Formula & Symmetry & Theory & ΔH$_{f}$ [eV per atom] \\
\hline
Hg$_{3}$ZnSe$_{4}$ & I$\bar{4}$2m, no. 121 & HSE & -0.45 \\